HSE06 ΔSCF on r2SCAN+rVV10 geometries predicts that an N atom (in C9H24HfN3; bonded to 2 C and Hf; one of 3 alike) of the adsorbed product of the step Hf(NEtMe)4 → Hf(NEtMe)3* + NEtMe* on bare α-quartz SiO2(0001) surface closed by Si–O–Si bridges (coverage 0.70 × 10¹⁴ cm⁻²) (remark: not checked against measurements; the product may have lower forms) has a XPS chemical shift of N 1s referenced to N bonded to 2 C and one Hf in TEMAHf vapor of 0.26 eV.

HSE06 ΔSCF on r2SCAN+rVV10 geometries gives an N atom (bonded to H, C and Si) of intact adsorbed SiH2(NHtBu)2 on amorphous InGaZnO4 surface with OH at an areal density of 6.9 nm⁻² (coverage 0.43 × 10¹⁴ cm⁻²) (remark: not checked against measurements; one small patch, and a learned potential made the glass; the surface is metastable, as it has a lower form; a bond of the surface opens) a core-level N 1s binding-energy shift (relative to N bonded to H, C and Si in gaseous SiH2(NHtBu)2) of -1.09 eV.

HSE06 ΔSCF on r2SCAN geometries gives a B-on-N antisite defect paired with a Mg atom occupying a B lattice site (BN–MgB) in hexagonal boron nitride (at the measured lattice, charge +1, atom: N with 3 B at 1.47 to 1.48 Å and 1 Mg at 2.26 Å, 2.3 Å from the defect) (remark: such values missed their lab check) a N 1s binding energy shift with respect to the pristine bulk of 1.64 eV.

r2SCAN ΔSCF gives an Al atom occupying a Ga lattice site paired with a Li atom occupying a Ga lattice site (AlGa–LiGa) in gallium mononitride (GaN) (charge -2, atom: N with 1 Al at 1.82 Å, 2 Ga at 1.88 to 1.89 Å and 1 Li at 2.05 Å, 1.8 Å from the defect) (remark: such values missed their lab check) a N 1s binding energy shift with respect to the pristine bulk of -1.91 eV, a N 1s initial-state CLS vs. defect-free bulk of -2.14 eV and a final-state relaxation contribution to the N 1s BE shift from the perfect-lattice value of 0.23 eV.